DFT results

S5Se3Sn4 (No. 8), Cm atomic arrangement with 50% mixed pairs by PBE+D3(BJ) -> energy relative to the Cm order with 33% unlike pairs -4.797 meV/atom
Ge4Si3Sn (No. 8), Cm atomic arrangement with 38% mixed pairs by GFN1-xTB (tight binding) -> energy relative to the Cm order with 33% unlike pairs -3.491 meV/atom
Hf4Se5Te3 (No. 8), Cm atomic arrangement with 54% mixed pairs by RPBE (remark: doubtful: it includes the strain energy of another functional's geometry) -> energy relative to the Cm order with 33% unlike pairs -2.075 meV/atom
AlGa3N4 (No. 8), Cm atomic arrangement with 42% mixed pairs by PBE -> energy relative to the Cm order with 33% unlike pairs -1.640 meV/atom
S3SeSn2 (No. 8), Cm atomic arrangement with 42% mixed pairs by PBE+D3(BJ) -> energy relative to the Cm order with 33% unlike pairs 0.250 meV/atom
Cd3HgSe5Zn (No. 9) by PBEsol -> energy relative to the Cm order with 33% unlike pairs -3.420 meV/atom